Simulation summary

PET-OMat-S (machine-learned potential) run on ordered GaP0.8Sb0.2 [I-4] finished: lowest ω_opt(Γ) (< 0 if imaginary) = 90.96 cm^-1, κ_l,avg (300 K) = 29.30 W/(m K), phonon thermal conductivity κ_ph in the plane normal to c at 300 K = 29.69 W/(m K), lattice thermal conductivity κ_L along c at 300 K = 28.52 W/(m K), isotropic average of the lattice thermal conductivity tensor at 300 K in the absence of isotopic disorder = 30.61 W/(m K)
optB86b-vdW run on ordered Mg0.5Cd0.5F2 [I41md] (remark: doubtful: it includes the strain energy of another functional's geometry) finished: enthalpy of mixing ΔH_mix from the P42/mnm end members MgF2 and CdF2 = 26.63 meV/atom
HSE06 run on IrAgCu2 intermetallic [P4/mmm] finished: Debye temperature from elastic wave velocities = 267.4 K
r²SCAN run on ZnIn3AsTe4 [P1] (remark: without LO-TO splitting) finished: highest phonon wavenumber at q = 0 (without LO–TO splitting) = 218 cm^-1
TM run on TaNbNi intermetallic [Fmmm] finished: density of electronic states g(E) within roughly 0.2 eV on either side of the Fermi level = 1.063 states/eV per atom
HISS run on ordered SbSeBr0.75Cl0.25 [Cm] finished: theoretical min. direct gap = 1.544 eV
AM05 run on CoFe4 [C2/m] (remark: doubtful) finished: theoretical energy band gap = 0.00 eV
PET-OMat-S+D3(BJ) (machine-learned potential) run on Rb2TiCl4Br2 [I4/mmm] finished: Hill shear modulus = 7.28 GPa, E_Hill = 18.76 GPa, C11 = 26.02 GPa, C12 = 6.86 GPa, C13 = 11.90 GPa, C33 = 20.04 GPa
vdW-DF-cx run on RbK3Na2As2 [P3m1] (remark: doubtful: the gap is so narrow that the bands may be inverted) finished: electron effective mass = 0.10 m₀
rev-vdW-DF2 run on ordered NbSe1.75S0.25 [P3m1] finished: density of electronic states g(E) within roughly 0.4 eV on either side of the Fermi level = 0.556 states/eV per atom
MACE-MPA-0 (machine-learned potential) run on YAgOSe [P4/nmm] finished: C44 = 11.21 GPa, ν_VRH = 0.332, longitudinal wave speed c_L in a polycrystal = 3.833 km/s, transverse sound velocity v_t of the polycrystalline aggregate = 1.922 km/s, Debye temperature from elastic wave velocities = 241.0 K
SCAN run on LaIr intermetallic [R-3m] (remark: doubtful: the average over energy may be far from the value at the Fermi level itself, and can even change the other way) finished: density of electronic states g(E) within roughly 0.2 eV on either side of the Fermi level = 0.729 states/eV per atom
LDA run on Mg6GeO8 [Fm-3m], biaxially strained by -4.5% in the (001) plane, cell otherwise fixed finished: theoretical energy band gap = 4.79 eV
r²SCAN+D3(BJ)-ATM run on NaAg3Br3I [Cm] finished: reciprocal of the direction-averaged inverse hole effective mass = 0.833 m₀
r²SCAN run on MgB2GeO6 [R-3], +3% (11-20) biaxial strain finished: ε(0) = 9.2
mTASK run on Ag2HgSiS2Se2 [Fmm2] finished: electron effective mass = 0.20 m₀
PBEsol run on Li2AgPSe4 [I-42m] finished: Debye temperature from elastic wave velocities = 177.2 K
HISS run on Hf5Mo intermetallic [Cmmm] finished: lowest ω_opt(Γ) (< 0 if imaginary) = 68.84 cm^-1
DD-RSH-CAM run on ordered Ge0.5Si0.5C [P-6m2] finished: theoretical min. direct gap = 2.473 eV
TM run on PbLaAgSeTe2 [Cmcm] finished: theoretical min. direct gap = 1.244 eV
r²SCAN run on Cu3Au-type Pt3Sn finished: density of electronic states g(E) within roughly 0.4 eV on either side of the Fermi level = 0.316 states/eV per atom, ω_max(Γ) of the simulation cell = 178.4 cm^-1
LDA run on tungsten molybdenum aluminum carbide (WMo2AlC2) [P63/mmc] (remark: doubtful: it includes the strain energy of another functional's geometry) finished: E_f = -0.05 eV per atom
PBEsol run on Y4Ga2Al intermetallic [R-3m] finished: C33 = 107.5 GPa, C44 = 25.33 GPa, ν_VRH = 0.342, longitudinal wave speed c_L in a polycrystal = 4.117 km/s, transverse sound velocity v_t of the polycrystalline aggregate = 2.018 km/s, Debye temperature from elastic wave velocities = 232.4 K
PBEsol run on TiNi2Al [Fm-3m] (remark: without LO-TO splitting) finished: highest phonon wavenumber at q = 0 (without LO–TO splitting) = 328 cm^-1
r²SCAN+D3(BJ)-ATM run on double perovskite Cs2NaScBr6 finished: ε(0) = 7.6
MACE-MPA-0 (machine-learned potential) run on lead metavanadate (PbV2O6) [C222] finished: ω_max(Γ) of the simulation cell = 929.0 cm^-1
TM run on CoRhFeGa intermetallic [Pmmm] finished: density of electronic states g(E) within roughly 0.4 eV on either side of the Fermi level = 0.517 states/eV per atom, spin polarization near the Fermi level = -14.95 %, maximum spin magnetic moment on a single atom = 2.945 μB
PET-OMat-S (machine-learned potential) run on ordered Sn0.125Si0.375Ge0.5 [P3m1] (remark: metallic, and in good metals electrons carry most of the heat; the lattice part leaves out scattering by electrons, so may be too high) finished: κ_l,avg (300 K) = 21.07 W/(m K), phonon thermal conductivity κ_ph in the plane normal to c at 300 K = 25.81 W/(m K), lattice thermal conductivity κ_L along c at 300 K = 11.59 W/(m K), isotropic average of the lattice thermal conductivity tensor at 300 K in the absence of isotopic disorder = 23.48 W/(m K)
PET-OMat-S (machine-learned potential) run on zirconium nickel silicide (ZrNiSi2) [P4/nmm] finished: lowest ω_opt(Γ) (< 0 if imaginary) = 144.4 cm^-1
r²SCAN+rVV10 run on SrCaZr2O6 [Pmc21] finished: E_f = -3.65 eV per atom
r²SCAN run on CdAlSbSe [R3m], -2.4% (0001) biaxial strain finished: strain-induced change in total energy = 11.62 meV/atom, mean biaxial stress (tension positive) = -2.661 GPa
MACE-MPA-0 (machine-learned potential) run on LiHfPtGa [F-43m] finished: E_f = -0.81 eV per atom